Calculated properties

crystal	space group	system	method	remark	result
Cs4HF3	Pm-3m	neutral H vacancy, 32-atom cell, from the pure elements	r2SCAN meta-GGA	-	formation energy 1.02 eV
Cr1 Li1 Se2(11-20)	R-3m	film 14.6 angstroms in thickness	r2SCAN meta-GGA	-	surface formation energy 0.87 J m-2
Cu1 La1 Pd1 Y1	F-43m	-	DFT-LDA	doubtful	mean magnitude of the group velocity on the Fermi surface 3.706 10⁵ m/s
Co1 Ge1 Ni1(100)	Pmc21	film 9.4 angstroms in thickness	PBEsol+DMFT	-	largest local d moment surviving at long times in the paramagnet 0.920 μ_B; maximum instantaneous local moment of a d shell 1.605 μ_B; mass enhancement m*/m 2.194